DFT results

compound	space group	system	method	remark	result
RbCrSnSe4	Pm	neutral Se vacancy (site 1 of 4), 28-atom cell	r2SCAN	doubtful: the moment doesn't fit the electron count, so bands are partly filled on this k-mesh	theoretical occupied-unoccupied gap 0.000 eV
hexagonal Mg₃BN₃	-	phosphorus atom occupying a nitrogen lattice site (P_N) (5-fold site), substitution level 1/24	r2SCAN	-	substitutional energy 2.54 eV
AgPd₃Ca₂	R-3m, No. 166	yttrium atom occupying a calcium lattice site (Y_Ca), doped with 12.5% yttrium	optPBE-vdW	-	mean density of states in a window of roughly ±0.4 eV centred on EF 0.426 states/eV per atom
CuAgCs₂Br₆	I4/mmm, No. 139	-	SOGGA	-	theoretical band-gap energy 0.39 eV